Calculated properties

## thermal atomic layer deposition of Rh on Rh(111) using [RhCl(CO)₂]2 and NH₃, doses: 10 Pa for 2 s then 100 Pa for 10 s, with 5 s purges
a mean-field microkinetic model on rev-vdW-DF2 (worse than guessing on published processes) results
remark: this model missed its lab check; depends on steps whose barriers are unknown; the model has no sink for the precursor's carbon, so any that stays limits growth; no growth of Rh; that may be false, as this functional puts deposition too far uphill
net Rh growth per cycle at 200 °C: 0.022 atoms/nm²